Calculations on EuRb2P4O12 (I-4, No. 82) with DFT-r2SCAN yield a separation of the two highest valence bands in the VBM spin channel of 0.02 eV. With DFT-r2SCAN, we obtain for K2IrH6 (Fm-3m) a separation of the two highest valence bands in the VBM spin channel of 0.00 eV and a ΔE to VB top of opposite spin of 0.09 eV. With r2SCAN+rVV10, we obtain for UAuKTe3 (Cmcm, No. 63) a separation of the two highest valence bands in the VBM spin channel of 0.00 eV. With r2SCAN+U, we obtain for Co2CaO4 (I4_1/a, No. 88) a separation of the two highest valence bands in the VBM spin channel of 0.08 eV.